Calculated properties

| crystal | symmetry | case | theory | strain normal to the (0001) plane [%] |
|---|---|---|---|---|
| rhombohedral La4Y2O9 | R3 | (0001) plane strained biaxially by +0.5% | PBEsol | -0.612 |
| hexagonal MoN | P63/mmc | (0001) plane strained biaxially by -0.8% | PBEsol | 0.458 |
| trigonal ordered MoSe1.5Te0.5 | P3m1 | (0001) plane strained biaxially by +1.6% | PBE+D3(BJ) | -0.663 |
| trigonal ordered TiMoSe0.5Te3.5 | P3m1 | (0001) plane strained biaxially by -1.6% | rev-vdW-DF2 | 1.640 |
| trigonal ZrSnS3Te | P3m1 | (0001) plane strained biaxially by -0.5% | PBE+D3(BJ) | 0.373 |
| trigonal FeI2 | P-3m1 | (0001) plane strained biaxially by -4.5% | rev-vdW-DF2 | 2.738 |
| 24R-SiC | - | (0001) plane strained biaxially by +3% | PBEsol | -0.592 |
| rhombohedral ordered ZnSn0.5Si0.5O3 | R3 | (0001) plane strained biaxially by +0.8% | PBEsol | -0.562 |
| trigonal SiSe2 | P3121 | (0001) plane strained biaxially by +0.5% | PBEsol | -0.099 |
| trigonal ordered Ge0.5Si4.5C | P3m1 | (0001) plane strained biaxially by +0.75% | PBE | -0.288 |
| trigonal Nb3MoS7Se | P3m1 | (0001) plane strained biaxially by +0.5% | PBE+D3(BJ) | -0.171 |
| rhombohedral ordered In0.25Ga0.25Sc0.5N | R3m | (0001) plane strained biaxially by -1.5% | PBE | 0.988 |